YFe3 (space group R-3m) was studied in r²SCAN with spin–orbit coupling, where its MAE/V equals -0.43 MJ/m³ and its E_MAE equals -0.057 meV per magnetic atom.
Within r²SCAN, hexagonal Mg3Pt2Sc3 (space group #189) is found to have a Pt-site Vzz of 23.5 ×10²¹ V/m² and a Pt quadrupolar asymmetry parameter ηQ of 0.00.